{"compound": "tetragonal La3Ni4P4O2", "space_group": "I4/mmm, No. 139", "method": "DFT (r2SCAN)", "remark": "metallic, and in good metals electrons carry most of the heat", "bulk over shear modulus": 2.04, "longitudinal sound speed [km/s]": 5.24, "transverse sound speed [km/s]": 2.85, "mean sound speed [km/s]": 3.18, "Debye temperature [K]": 374, "minimum lattice thermal conductivity [W/(m K)]": 0.95}